Calculations on a magnesium monovacancy in magnesium monoxide (MgO) (charge +1, spin 3/2, about C2v symmetry, nucleus: Mg with 6 O at 2.06 to 2.13 Å, 2.12 Å from the atom with the most spin, mean of 2 alike) with hybrid DFT (HSE06) (remark: HSE06, which gave the structure, may spread the hole too far; the isotropic part lacks core polarization) yield a ²⁵Mg principal hyperfine coupling constant of smallest magnitude of 1.16 MHz, a ²⁵Mg A-tensor eigenvalue ranked second by absolute value of 1.22 MHz and a magnesium-25 hyperfine interaction along the principal axis of strongest coupling of 1.41 MHz. Calculations on a nitrogen–sulfur defect pair (N_O–S_O) in quartz (silicon(IV) oxide) (P3221, #154) (charge state -1) with DFT (r2SCAN) (remark: such values missed their lab check) yield an initial-state chemical shift of the oxygen 1s binding energy, referenced to the perfect lattice, for the atom with the higher value of 2 distinct kinds lying 3.8 Å from the centre of the defect of -0.70 eV, an O 1s E_B(defective) − E_B(pristine) in the initial-state picture for an atom 3.9 Å from the defect centre of -1.27 eV, an O 1s E_B(defective) − E_B(pristine) in the initial-state picture for an atom 4.2 Å from the defect centre of -1.28 eV, an O 1s E_B(defective) − E_B(pristine) in the initial-state picture for an atom 4.4 Å from the defect centre of -0.62 eV and an O 1s E_B(defective) − E_B(pristine) in the initial-state picture for an atom 4.6 Å from the defect centre of -0.62 eV. With r²SCAN+rVV10, we obtain for an W atom at an interstitial site inside a suspended 2H-WTe2 monolayer (remark: not checked against measurements) a neutral defect formation energy referenced to bcc W of 2.43 eV. Calculations on W(110) with adsorbed Cr(CO)6 and no other surface species or termination layer (coverage 0.88 × 10¹⁴ cm⁻², molecular state) with r²SCAN+rVV10 (remark: at best metastable, as a reacted form is lower in r2SCAN+rVV10) yield a deformation energy of the substrate of 0.75 eV, an adsorbate strain energy (distortion/interaction analysis) of 6.59 eV, a ΔE_int of the deformed adsorbate and slab of -12.38 eV and a nonlocal dispersion contribution to the adsorption energy of -1.05 eV. With DFT (r2SCAN), we obtain for an In atom (bonded to 5 O; 3.64 Å from the defect) at an O vacancy holding one H (charge +1; as H on metal; the missing O was bonded to 1 In and 2 Ga; nearest metals Ga at 1.8 Å, Ga at 1.8 Å, In at 2.2 Å, Zn at 3.4 Å and In at 3.4 Å) in a-InGaZnO4 at a low density of 5.53 g/cm³ (remark: not checked against measurements; a learned potential made the glass; without the cell's charged background, about 0.2 eV higher per unit of positive charge; with the core hole its sign may differ) an initial-state In 1s core-level shift (CLS) from the mean In binding energy in the defect-free film of -0.28 eV and an initial-state chemical shift of the In 1s XPS binding energy from the same atom's defect-free value of 0.01 eV. Calculations on an aluminum-on-hafnium antisite defect in Al3Hf (I4/mmm, #139) (Strukturbericht D0_22) with PBEsol + dilute-defect thermodynamics (remark: not checked against measurements) yield an effective defect formation energy in the stoichiometric compound at low temperature of 1.87 eV. Calculations on the (11-21)[1-100] symmetric tilt grain boundary in AlB2-type TiB2 with PBEsol + Landauer transport (remark: the same calculation in r2SCAN missed its lab check on pure metals' clean boundaries) yield a resistance-area product of 3.49 fΩ m², an average electron reflection coefficient of 54.1 % and a ballistic Landauer conductance per unit area of 0.1548 ×10¹⁵ S/m². With RPBE, we obtain for the Os2Al3-type Ru2Al3(110) / 7 atomic planes of Ta-terminated rock-salt TaN(111) / Os2Al3-type Ru2Al3(110) junction (listed from the bottom up, matched at 4:15:4 surface cells, strained by up to 3.2%, each crystal's close-packed rows turned from the last one's by 11° then 11°) (remark: the same calculation in r2SCAN missed its lab check; an idealized interface) a W_a, TaN/overlying Ru2Al3 interface of 3.96 J/m².